DFT results

Formula; Symmetry; Method; Remark; Result
CdLi4Pd; Cmcm; r²SCAN; -; "small-sphere absorption in water over the 400–700 nm range 33 μm²/μm³; small-sphere absorption in water over the 700–1350 nm range 2.8 μm²/μm³"
Ga2NiRu; P4/mmm; r²SCAN; -; atomic volume 13 A^3/atom
CaCoLa2Sn; P4/mmm; r²SCAN; -; "elastic stiffness C11 87.2 GPa; elastic stiffness C12 37.5 GPa; elastic stiffness C13 25.2 GPa; elastic stiffness C33 85.0 GPa; elastic stiffness C44 30.1 GPa; elastic stiffness C66 28.0 GPa"
C24H23BrO3; P1; r²SCAN+rVV10; -; "electric field gradient V_zz at Br 77.3 ×10²¹ V/m²; EFG asymmetry parameter η at the Br site 0.04; magnitude of the Br quadrupole coupling constant 577 MHz; highest Br NQR frequency 289 MHz"
LaRuCu; Imma; r²SCAN; metallic, and in good metals electrons carry most of the heat; "K/G 4.73; v_l 4.02 km s⁻¹; S-wave velocity V_S 1.63 km s⁻¹; average elastic wave velocity v_m 1.85 km s⁻¹; θ_D 210 K; minimum phonon thermal conductivity 0.59 W/(m·K)"
CuLa4Rh; P21/m; r²SCAN; -; "plasma frequency 2.05 eV; root-mean-square Fermi velocity 2.29 ×10⁵ m/s; interconnect figure of merit ρλ 29.4 ×10⁻¹⁶ Ω m²; plasma frequency along the direction where it is lowest 1.77 eV; plasma frequency along the direction where it is highest 2.51 eV; figure of merit ρλ along the optimal transport axis 20.1 ×10⁻¹⁶ Ω m²"
BaCaGa4; Imm2; r²SCAN; -; avg. Im ε_inter for λ from 800 to 2500 nm 22
Er5Ni2Te2; Cmcm; r²SCAN; -; "mean Bader charge on erbium atoms 1.27 e; mean Bader charge on nickel atoms -1.67 e; mean Bader charge on tellurium atoms -1.51 e"
Cu5Pt5Sr2; Pmmm; r²SCAN; -; resistivity–mean free path product along the worst axis 20.2 ×10⁻¹⁶ Ω m²
C8H10O5; P21; r²SCAN+rVV10; -; "number of electrons in occupied 2p states per C atom 2.6; VBM-referenced center of mass of the occupied C 2p partial DOS -4.83 eV; number of electrons in occupied 1s states per H atom 0.6; VBM-referenced center of mass of the occupied H 1s partial DOS -5.26 eV; number of electrons in occupied 2p states per O atom 4.6; VBM-referenced center of mass of the occupied O 2p partial DOS -3.37 eV"
Cd2Hg2MgTe5; I-4m2; r²SCAN+SOC; -; E_g (r2SCAN+SOC) 0.46 eV
GeHK; P21/m; r²SCAN+SOC; -; "spin splitting of the valence band 0.00 meV; spin-splitting parameter α of the valence band 0.00 eV Å; spin-splitting energy ΔE (CB) 0.00 meV; linear spin-splitting coefficient of the conduction band 0.00 eV Å"